Computed values

| formula | symmetry | theory | result |
|---|---|---|---|
| Mn7SnN2 | P4/mmm | DFT (r2SCAN) | E_form -0.32 eV atom⁻¹ |
| W2MoTe6 | #156 | r2SCAN+rVV10 shifted to the HSE06 gap | static refractive index n(0) 3.72; high-frequency dielectric constant ε∞ 13.9; n at 589 nm 4.60; optical birefringence (λ → ∞) 0.808; optical birefringence at 589 nm 1.356; direct absorption onset at α = 1 μm⁻¹ 1.41 eV |
| MgZr2N3 | Pnma | DFT (r2SCAN) | PDOS(EF) of zirconium 4d orbitals per eV per atom of Zr 0.37; PDOS(EF) of nitrogen 2p orbitals per eV per atom of N 0.067 |
| BaSrRhP | #38 | r2SCAN+rVV10 | Drude plasma energy ħΩ_p 0.77 eV; root mean square (RMS) electron velocity on the Fermi surface 2.16 ×10⁵ m/s; λ × ρ0 203 ×10⁻¹⁶ Ω m²; lowest plasma frequency ωp 0.55 eV; largest principal plasma frequency 1.05 eV; ρ × λ (best axis) 142 ×10⁻¹⁶ Ω m² |
| CsK2PuBr6 | #14 | r2SCAN+U | local magnetic moment on Pu 4.80 μB |
| Sc2AgAu | #123 | DFT (r2SCAN) | imaginary part of the interband dielectric function at 3 eV 7.9; imaginary part of the interband dielectric function at 5 eV 7.0 |
| CaSc2TiO6 | #146 | DFT (r2SCAN) | incompressibility 172 GPa |
| ZnIn4Ga | #97 | DFT (r2SCAN) | average partial charge on zinc by Bader partitioning -0.14 e; average partial charge on indium by Bader partitioning 0.10 e; average partial charge on gallium by Bader partitioning -0.28 e |
| Ba3Y4O9 | R32 | r2SCAN + spin-orbit coupling | VB spin splitting 0.00 meV; conduction-band spin splitting 0.00 meV |
| Sr2PtGa3 | P63/mmc | DFT (r2SCAN) | unscreened free-carrier plasma energy ħω_p 3.58 eV; minimum unscreened plasma energy over polarizations 3.04 eV; ħω of the lowest plasmon 12.59 eV; −ε1/ε2 at 633 nm 0.19; solar absorptance at zero transmittance 44 %; visible light transmittance of a 10 nm film 31 % |
| Y2O2Te | #139 | hybrid DFT (HSE06) | calculated Eg (direct) 3.03 eV; calculated Eg (with SOC) 1.63 eV; calculated lowest direct energy gap with spin–orbit effects 2.76 eV |
| NaFeS2 | #12 | r2SCAN+rVV10 | 3d-projected electron count per Fe site in the occupied bands 6.3; mean energy of the filled iron 3d states measured from the valence band edge -3.55 eV; 3p-projected electron count per S site in the occupied bands 4.9; mean energy of the filled sulfur 3p states measured from the valence band edge -2.58 eV |
| HfTiBi4 | #97 | r2SCAN+rVV10 | wavelength at the reflectance minimum 740 nm; reflectivity at the dip 57 % |
| MgZr2Ir2 | #127 | DFT (r2SCAN) | real dielectric function ε1(633 nm) 4.0; Im(ε) at 633 nm 17 |
| HfNb2Zn | P4/mmm | DFT (r2SCAN) | cell volume per atom 17.9 Å^3/atom |
| Rb4TlCu3F12 | #229 | r2SCAN+U | average partial charge on rubidium by Bader partitioning 0.90 e; average partial charge on thallium by Bader partitioning 1.43 e; average partial charge on copper by Bader partitioning 1.43 e; average partial charge on fluorine by Bader partitioning -0.78 e |
| GeTeBr | C2/m | r2SCAN+rVV10 | Vzz at the Ge nucleus -5.57 ×10²¹ V/m²; ηQ(Ge) 0.47; modulus of the germanium nuclear quadrupole coupling e²Qq/h 26.4 MHz; highest zero-field quadrupole resonance frequency of the Ge nuclei 4.32 MHz; Vzz at the Te nucleus 51.9 ×10²¹ V/m²; ηQ(Te) 0.18 |
| NH4CaBr3 | #4 | r2SCAN+rVV10 shifted to the HSE06 gap | direct absorption onset at α = 1 μm⁻¹ 5.73 eV; calculated absorption onset relative to the band gap 0.07 eV; direct absorption onset at α = 10 μm⁻¹ 6.51 eV; direct absorption coefficient at 589 nm 0.00 per μm; theoretical maximum power conversion efficiency of a 0.5 μm thick solar cell from direct absorption 0.0 % |
| LaRh2GeSi | #107 | DFT (r2SCAN) | PDOS(EF) of lanthanum 5d orbitals per eV per atom of La 0.72; PDOS(EF) of lanthanum 4f orbitals per eV per atom of La 0.080; PDOS(EF) of rhodium 4d orbitals per eV per atom of Rh 0.45; PDOS(EF) of germanium 4s orbitals per eV per atom of Ge 0.023; PDOS(EF) of germanium 4p orbitals per eV per atom of Ge 0.32; PDOS(EF) of silicon 3p orbitals per eV per atom of Si 0.22 |
| KGdBeSe3 | #63 | r2SCAN+rVV10 | mean energy of the filled selenium 4p states measured from the valence band edge -1.81 eV |
| PbCeOS2 | #129 | DFT (r2SCAN) | E_form -1.97 eV atom⁻¹ |
| AgPbSn2Br8 | #10 | r2SCAN+rVV10 | calculated energy band gap 0.00 eV |
| BaHg2F8 | I422 | DFT (r2SCAN) | Vzz at the Ba nucleus -10.5 ×10²¹ V/m²; ηQ(Ba) 0.00; modulus of the barium nuclear quadrupole coupling e²Qq/h 59.9 MHz; highest zero-field quadrupole resonance frequency of the Ba nuclei 29.9 MHz; Vzz at the F nucleus 18.3 ×10²¹ V/m²; ηQ(F) 0.12 |
| MgCr2Ge4O12 | C2 | r2SCAN+U | electron effective mass at 4° from the a axis 1.1 m_e; me*[010] 1.6 m_e; electron effective mass in a direction tilted 4 degrees from the perpendicular to the ab plane 7.6 m_e |